Calculated properties

| crystal | symmetry | system | method | remark | theoretical min. direct gap [eV] | experimental value |
|---|---|---|---|---|---|---|
| rhombohedral BiInSe3 | R3m, #160 | 2D sheet, layer count 3 | PBEsol+D3(BJ) | - | 0.881 | - |
| tetragonal CdTeMoO6 | P-421m, #113 | 2D sheet, layer count 2 | HSE06@PBE | - | 4.765 | bulk CdTeMoO6 (tetragonal, P-421m): band gap 3.59 eV |
| In2GaP3 | I-4m2 | - | GGA-PBE | - | 0.988 | - |
| trigonal Si2GeSn | P3m1, #156 | (11-20) slab, 8.2 Å slab, dangling bonds saturated with H | rVV10 | - | 1.786 | - |
| trigonal Sc2Ge2Se5 | P-3m1, #164 | 2D sheet, 1-layer | HSE06 hybrid DFT | - | 1.384 | - |
| tetragonal Ga2PAs | P-4m2, #115 | - | HSE06@PBE | - | 1.954 | GaP0.5As0.5 (alloy, F-43m): smallest direct gap 2.04 eV (polycrystal, 1e+17 carriers per cm³, 300 K, electroreflectance) |
| rhombohedral Li2BiNbO6 | R-3, #148 | (11-20) slab, slab thickness = 5.3 Å | GGA-PBE | - | 1.169 | - |
| cubic CaH2 | Fm-3m, #225 | (110) slab, slab thickness = 11.4 Å | HSE06 hybrid DFT | - | 1.748 | - |
| trigonal Sc2Ge2S5 | P-3m1, #164 | 2D sheet, 1-layer | optB88-vdW | - | 1.131 | - |
| monoclinic Tl2Ti2AsPSe10 | Cm, #8 | 2D sheet, layer count 2 | rev-vdW-DF2 | - | 0.913 | - |
| monoclinic In3Al2GaP3As3 | Cm, #8 | (010) slab, slab thickness = 6.1 Å | revPBE | - | 0.716 | - |
| Janus SnSSe | P3m1 | sheet, 1 layer | HSE06@PBE | - | 2.092 | - |
| rutile GeO2 | - | (101) slab, slab thickness = 9.7 Å | DFT-LDA | - | 1.402 | bulk GeO2 (rutile, P42/mnm): band gap 4.6 eV |
| wurtzite ZnSe | P63mc | - | HSE06@PBE | - | 2.450 | band gap 2.8 eV (wurtzite, 0 K, direct) |
| cubic Li3As | Pm-3m, #221 | (111) slab, slab thickness = 4.5 Å | RPBE | doubtful: the gap is so narrow that the bands may be crossed or inverted | 0.859 | - |
| trigonal Si2CGe | P3m1, #156 | (11-20) slab, slab thickness = 6.8 Å | GGA-PBEsol | doubtful: the gap is so narrow that the bands may be crossed or inverted | 0.514 | - |